Computed values

Crystal; System; Theory; Density of states within about 0.2 eV of the Fermi energy [states/eV per atom]; ⟨v_F⟩ [10⁵ m/s]; Energy relative to the unstrained structure [meV per atom]; ⟨σ_∥⟩ (tension positive) [GPa]
B1 scandium monosulphide; +2% biaxial strain in the (001) plane; DFT-PBEsol; 0.533; 7.149; 10.82; 5.052